Simulation summary

r²SCAN on HSE06 geometries predicts that a Cu-on-Zn substitution adjacent to a missing O atom (Cu_Zn–V_O) in wurtzite zinc monoxide (charge 0, spin 1/2, about Cs symmetry, nucleus: Zn with 3 O at 2.00 to 2.01 Å, 2.99 Å from the atom with the most spin) (remark: this charge is never the stable one; the isotropic part lacks core polarization) has an isotropic hyperfine coupling constant of ⁶⁷Zn of 18.8 MHz and an axial component (A∥ − A_iso)/2 of the ⁶⁷Zn hyperfine tensor of 1.27 MHz.

hybrid DFT (HSE06) predicts that Zn on Al's site next to Zn on Al's site in alpha-Al2O3 [R-3c] (charge 0, spin 1, about Ci symmetry, nucleus: Zn with 6 O at 1.91 to 2.16 Å, part of the defect, 1.98 Å from the atom with the most spin, mean of 2 alike) (remark: HSE06, which gave the structure, may spread the hole too far; the isotropic part lacks core polarization) has an isotropic hyperfine coupling constant of ⁶⁷Zn of -27.6 MHz and an axial component (A∥ − A_iso)/2 of the ⁶⁷Zn hyperfine tensor of 2.28 MHz.